Simulation summary

- CH<sub>3</sub>C(CH)C(CH<sub>2</sub>)(CH<sub>3</sub>)O* + O* -> CH<sub>3</sub>C(C)C(CH<sub>2</sub>)(CH<sub>3</sub>)O* + OH* on Ru (0001): optB88-vdW//rev-vdW-DF2 (remark: not checked against measurements) reaction energy relative to isolated adsorbed species, without coadsorbate interactions 0.16 eV
- the reaction CH3NH* → CH2NH* + H* on Si-terminated ZrSi2(021) (axes c < a < b): harmonic transition-state theory on r²SCAN+rVV10//rev-vdW-DF2 (remark: the same calculation in rev-vdW-DF2 missed its lab check on barriers) log10 of the rate constant of the forward reaction in s⁻¹ at 200 °C -1.5, log10 of the rate constant of the forward reaction in s⁻¹ at 300 °C 1.0, log10 of the rate constant of the forward reaction in s⁻¹ at 400 °C 2.7, log10(k<sub>rev</sub>/s⁻¹) at 300 °C, per site at unit coverages 4.5
- aqueous cleavage of the Si-Si bond of SiH(OH)-SiH2 in the ring SiH(OH)(SiH2)4 (a cluster model of amorphous silicon) by OH⁻, adduct-free direct pathway, 1 M etchant, 3 added explicit waters: ωB97M-V/C-PCM//B3LYP-D4 (remark: this method missed its lab check; a lower path may exist) overall free-energy barrier ΔG‡ (25 °C, largest climb from the reactants or any earlier minimum) 75.8 kJ/mol, log10 of the pseudo-first-order Eyring rate constant per bond in s⁻¹ at 25 °C and 1 mol/L etchant -0.5
- amorphous H<sub>12</sub>Si<sub>108</sub> (a-Si:H, 10 at.% H), one Ar atom, bottleneck of one simulation box, all-Si ring of size 12, nearest atom of the unperturbed glass 1.52 Å from the center, minimum guest–host separation r(Ar···H) = 2.39 Å: r²SCAN on r²SCAN+rVV10 geometries (remark: not checked against measurements; a learned potential made the glass; bonds of the glass change) permeation activation energy E<sub>P</sub> (maximum along the most favorable pathway through the glass, measured from the free gas) 4.66 eV, diffusion activation energy E<sub>D</sub> (maximum along the most favourable pathway through the glass, measured from the most stable site) 4.57 eV
- gas-phase oxidative addition of SiH<sub>4</sub> to MoBr<sub>4</sub> to form MoH(SiH<sub>3</sub>)Br<sub>4</sub>: CCSD(T)//ωB97X-D3(BJ) (remark: the same calculation in ωB97M-V missed its lab check on transition metals' reaction enthalpies; a species has a lower, rearranged form) ΔH<sub>r</sub>(T = 298 K) 102.7 kJ/mol
- hydroxylated α-Al2O3(0001), with 15.3 bridging OH per nm², band of the O-H stretch of hydrogen-bonded OH bonded to two Al (one mode per cell) at the reacting site after the step O-H* + SiMe2(NMe2)2 → O-SiMe2(NMe2)* + HNMe2, 1.4 nm² cell: rev-vdW-DF2 (remark: the product may have lower forms) mean internuclear distance r of the bonds taking part in the stretch 1.003 Å
- surface reaction NH<sub>2</sub>NH_ads → NH<sub>2</sub>_ads + NH_ads over Ir(211): optB88-vdW//rev-vdW-DF2 (remark: the same calculation in rev-vdW-DF2 missed its lab check) barrier height from the adsorbed reactant to the transition state 0.59 eV
- gaseous RuCl2(CO)4, name: tetracarbonyldichlororuthenium: ωB97X-D3(BJ) maximum C–Ru–Cl valence angle 177 degrees, Cl–Ru–Cl angle 91 degrees
- the gas-phase reaction Zr(SiCl3)(NMe2)3 → Zr(NMe2)3 + SiCl3: ωB97M-V//PBE0-D3(BJ) (remark: not checked against measurements) bond dissociation energy at 298 K (as an enthalpy) 330.3 kJ/mol, reaction Gibbs free energy at 298 K and 1 bar 274 kJ/mol, reaction Gibbs free energy at 500 K and 1 bar 233 kJ/mol, reaction Gibbs free energy at 700 K and 1 bar 192 kJ/mol
- amorphous InGaZnO4 (cooled at 270 K/ps), O atom (bonded to 3 Ga and 1 Zn at 1.91 to 2.12 Å), defect-free, quenched sample 8: HSE06 on r²SCAN geometries (remark: such values missed their lab check; a learned potential made the glass) ¹⁷O quadrupole coupling C_Q (eQV_zz/h) -3.35 MHz
- amorphous 2:1:3 indium-gallium-zinc oxide, In atom (neighbours O at 2.09, 2.13, 2.20, 2.23, 2.25 and 2.38 Å; nearest metal Zn at 2.89 Å; 3.42 Å from the defect) at an O vacancy (charge +1; the missing O was bonded to 2 In and 2 Zn; nearest metals Zn at 2.0 Å, In at 2.1 Å, In at 2.4 Å, Zn at 2.8 Å and In at 3.4 Å): HSE06 on r²SCAN geometries (remark: a learned potential made the glass; it may ionize in a larger cell; this form is never the stable one in HSE06) s-channel spin population in the atom's projector augmented-wave sphere 0.004 electrons, l = 1 projected spin population in the atom's PAW augmentation sphere 0.001 electrons, d component of the site-projected spin magnetisation (PAW sphere) 0.000 electrons
- α-AlF<sub>3</sub> (01-12) surface with one additional AlF<sub>3</sub> unit on it, reaction Al(CO)* + 3 F* → AlF3(CO)(g) at the added Al atom (originally bonded to 5 F), 1.92 nm² surface cell: r²SCAN+rVV10 (remark: not checked against measurements; a state may be metastable) desorption energy of the volatile etch product 2.69 eV
- wurtzite GaN with 16.7% Gd on the cation sublattice, (0001)-oriented film at -2% biaxial strain, single Ga<sub>40</sub>Gd<sub>8</sub>N<sub>48</sub> special quasirandom structure, monodomain: GGA-PBEsol (remark: not checked against measurements) piezoelectric tensor component e<sub>33</sub> 0.74 C/m2, piezoelectric tensor component e<sub>31</sub> -0.64 C/m2, piezoelectric tensor component e<sub>15</sub> -0.47 C/m2, effective piezoelectric stress coefficient e<sub>31</sub>,f of a clamped film -0.92 C/m2
- TiB (Pnma): GGA-PBEsol (remark: not checked against measurements) S<sub>F</sub>, summed over both spins 29.6 Å⁻², average carrier speed at the Fermi level 4.02 ×10⁵ m/s, density of states at the Fermi level 0.486 states/(eV atom)
- H/Si(111) (initially one H atop each surface Si) with 2.6 × 10¹⁴ cm⁻² of added HCl, recoil ejection of H from the surface, H recoil perpendicular to and away from the surface, site 0.70 Å below the outermost atom, 1 H–Si surface bond, cell area 1.15 nm², 0 K: r2SCAN meta-GGA (remark: on a coarse k-mesh that may miss the band edges) calculated electronic band gap of the surface slab before the recoil impulse 1.59 eV
- tantalum(III) nitride (P-6m2, No. 187), free-standing (11-20) slab, 1.17 nm thick,, 8-layer slab: r2SCAN meta-GGA (remark: not checked against measurements; magnetic here, unlike the bulk, perhaps spuriously) formation energy per atom relative to the parent bulk crystal at 0 K 0.386 eV atom⁻¹, excess energy per unit nominal surface area at 0 K 3.37 J/m²
- NiSi(010) (clean surface, Pnma indexing, b = shortest axis), surface Ni atom (bonded to H and 4 Si, and to Si of the adsorbate; 0.1 Å above the adsorbate-free surface's top heavy atom) beside reacted SiH2 (split into SiH (on Ni and Si) and H (on Ni)), adsorption density 0.89 nm⁻²: r²SCAN+rVV10 (remark: the thin slab distorts; the surface is metastable, as it has a lower form; other products may be lower) nickel–hydrogen bond length 1.66 Å, Ni-Si bond length (min) 2.27 Å, longest Ni–Si bond length 2.44 Å, Ni–Si(ads) bond length 2.28 Å
- gaseous VH, name: vanadium monohydride: r²SCAN-D4//ωB97X-D3(BJ) (remark: not checked against measurements) vertical ionisation energy (VIE) 7.26 eV, adiabatic IP 7.25 eV, vertical electron affinity (VEA) 0.42 eV, AEA 0.44 eV, VDE (anion) 0.46 eV
- glassy Ga<sub>2</sub>O<sub>3</sub>, H atom (neighbours Ga at 1.65 Å (which has 5 O), Ga at 1.81 Å (3 O); nearest O at 2.45 and 2.54 Å) at an O vacancy holding one H (charge 0; as H on metal; the missing O was bonded to 3 Ga; nearest metals Ga at 1.7 Å, Ga at 1.8 Å, Ga at 1.9 Å, Ga at 3.3 Å and Ga at 3.3 Å): r2SCAN meta-GGA (remark: a learned potential made the glass; this form is never the stable one in HSE06) s-channel spin population in the atom's projector augmented-wave sphere 0.026 electrons
- ZrO<sub>2</sub>:Tb (6.25 cat%) in the monoclinic P21/c phase with compensating V_O on 1.56% of sites, unstressed, disorder represented by a single Zr<sub>30</sub>Tb<sub>2</sub>O<sub>63</sub> quasirandom cell: r²SCAN+rVV10 average AIM (Bader) charge of Tb 2.20 e, average AIM (Bader) charge of Zr 2.68 e, average AIM (Bader) charge of O -1.35 e
- cobalt disilicide (Fm-3m, No. 225), vacancy-mediated tungsten diffusion, substitutional on the Co site, paired with a Co vacancy, chemical potentials limited by the elemental phases or spontaneous vacancy formation, competing compounds neglected: r2SCAN meta-GGA (remark: this method missed its lab check; an upper bound; a lower path may be missing; diffusion in real samples may be far faster) E<sub>a</sub> for diffusion, equilibrium c<sub>v</sub>, Co-rich 3.61 eV, E<sub>a</sub> for diffusion, equilibrium c<sub>v</sub>, Si-rich 2.38 eV
- aqueous [Ti(C4H5NO4)(OH)2(H2O)], distorted octahedral, singlet, ligand bound by 1 amine N and 2 carboxyl O; ligand, in any protonation state: iminodiacetate: B3LYP-D4/C-PCM with no outer waters shortest distance from Ti to a coordinated carboxyl O atom 1.962 Å, longest bonded Ti–O(carboxy) distance 2.000 Å, distance from the Ti center to the coordinated amine nitrogen 2.296 Å, titanium–hydroxide bond length 1.815 Å, titanium–water bond length 2.133 Å
- oxygen vacancy in TiN(001)/a-Ta<sub>2</sub>O<sub>5</sub>/TiN(001) stack with oxygen content raised by 5.2 atoms per nm², site in the amorphous Ta<sub>2</sub>O<sub>5</sub> film with 2 Ta bonds, 10.5 Å from the electrode's outermost plane at interface 1, 8.6×10¹³ cm⁻²: HSE06 hybrid DFT (remark: one site in one model) stable charge state for E<sub>F</sub> at the electrode Fermi level 2 e, number of electrons the electrode gains from the defect, from Bader analysis 0.61, shortest Ta···Ta distance across the vacancy site 3.67 Å
- adsorbed RhF<sub>4</sub> on Rh(111): detailed balance with unit sticking on rev-vdW-DF2 (remark: this method missed its lab check on binding energies) log10 of the desorption rate constant in s⁻¹ at 200 °C -23.8, log10 of the desorption rate constant in s⁻¹ at 300 °C -16.6, log10 of the desorption rate constant in s⁻¹ at 400 °C -11.6
- bixbyite In2O3 (Ia-3), Cr on In's site, charge +1, spin 1, on the In site with 6 O at a mean 2.19 Å, about C2 symmetry, nucleus: In with 6 O at 2.16 to 2.30 Å, 3.79 Å from the atom with the most spin, mean of 2 alike: DD-PBE0 on HSE06 geometries (remark: the isotropic part lacks core polarization) Fermi contact hyperfine parameter a of ¹¹⁵In 10.2 MHz, axial component of the ¹¹⁵In hyperfine tensor, (A∥ − a<sub>iso</sub>)/2 0.46 MHz
- clean Ge(100)-p(2×2) with buckled dimers, etch step (*Ge)2(*GeF)GeF → the surface without it + GeF2(g) (GeF2 leaving, with its neighbour's F; once the site has reacted with 1 F2), 1.28 nm² surface cell: r²SCAN+rVV10 (remark: not checked against measurements; for the first to leave a perfect terrace; it's only for a move to another site) ΔE<sub>rxn</sub> (to adsorbed products) 2.19 eV
- model SiOCH: methylated a-SiO<sub>2</sub>, 2.8 Si-CH<sub>3</sub> nm⁻², 1.4 OH nm⁻², reaction O-H* + Ru(EtCp)(dmpd) → O-Ru(dmpd)* + EtCpH (Ru(EtCp)(dmpd) = (2,4-dimethylpentadienyl)(ethylcyclopentadienyl)ruthenium), 1.45 nm² supercell: rev-vdW-DF2//r²SCAN+rVV10 (remark: not checked against measurements; one patch of a glass that a learned potential made; the slab may have a lower form) adsorbed-product state energy with respect to the isolated reactants 0.31 eV, overall energy change of reaction from isolated reactants to isolated products 1.82 eV, product desorption energy 1.52 eV
- porous carbon-doped oxide (SiCOH) with a methyl-to-silicon ratio of 2:3 (Si<sub>27</sub>C<sub>18</sub>O<sub>45</sub>H<sub>54</sub> supercell), one HCl molecule: r²SCAN+rVV10 (remark: not checked against measurements; the glass is a bond-switching model; in some cells a lower path may be missing, or the top is approximate, as no saddle converged, or the gas only turns or shifts at the saddle) gas permeation barrier, taken as the maximum insertion energy along the easiest path through the glass with respect to the free gas (median of 5 supercells) -0.22 eV, permeation barrier including zero-point energy, from the gas phase to the top of the easiest path through the glass (median over 5 cells) -0.20 eV, energy barrier for diffusion along the easiest path through the glass (highest point minus lowest-energy site, median of 5 supercells) 0.20 eV, ZPE-corrected diffusion barrier (highest point on the lowest-barrier path through the glass, relative to the most stable site, median of 5 cells) 0.17 eV
- Cu<sub>3</sub>Au (Pm-3m, No. 221), 1/6[11-2](111) slip, 2.09 Å between the planes across the cut, 3% out-of-plane compressive strain, constant-stress enthalpy including the work done against the normal load: r2SCAN meta-GGA (remark: not checked against measurements) unstable stacking-fault energy, relaxed only along the normal 258 mJ/m², position of the unstable stacking fault as a fraction of the slip vector (normal relaxation only) 0.6, τ<sub>max</sub> (relaxed only along the normal) 4.47 GPa, γ-surface energy at the full slip vector, atoms relaxed only perpendicular to the slip plane 213 mJ/m²
- gas-phase reaction WBr5 → WBr4 + Br: a collision-limit estimate on ωB97M(2)//PBE0-D3(BJ) (remark: not checked against measurements; spin-orbit coupling is treated only roughly) log₁₀ of the upper-bound high-pressure-limit rate coefficient in s⁻¹ at 200 °C -5.8, log₁₀ of the upper-bound high-pressure-limit rate coefficient in s⁻¹ at 300 °C -2.0, log₁₀ of the upper-bound high-pressure-limit rate coefficient in s⁻¹ at 400 °C 0.7
- a free-standing (100) film of 6 cation layers cut from cubic (fluorite, Fm-3m) CeO2, with 1 NH3 taken up on each face per 29 Å² cell: r²SCAN+rVV10 (remark: not checked against measurements) mean surface M–(μ_2-NH<sub>2</sub>) distance 2.47 Å, average q<sub>Bader</sub> of surface NH<sub>2</sub> bound to 2 cations -0.54 e, mean bond distance from surface O to its 2 nearest-neighbor cations 2.12 Å, mean Bader charge q<sub>B</sub> of μ_2-O at the surface -1.07 e, mean bond distance from surface O to its 4 nearest-neighbor cations 2.40 Å, mean Bader charge q<sub>B</sub> of μ_4-O at the surface -1.22 e
- gaseous MgBr, name: magnesium monobromide: binary-encounter-Bethe (BEB) theory on Hartree-Fock orbitals with an ωB97M-V threshold (remark: not checked against measurements) ionization rate constant K<sub>iz</sub> for Maxwellian electrons at T<sub>e</sub> = 2 eV 8.5e-16 m³/s, ionization rate constant K<sub>iz</sub> for Maxwellian electrons at T<sub>e</sub> = 3 eV 4.7e-15 m³/s, ionization rate constant K<sub>iz</sub> for Maxwellian electrons at T<sub>e</sub> = 5 eV 2.2e-14 m³/s, ionization rate constant K<sub>iz</sub> for Maxwellian electrons at T<sub>e</sub> = 10 eV 8.1e-14 m³/s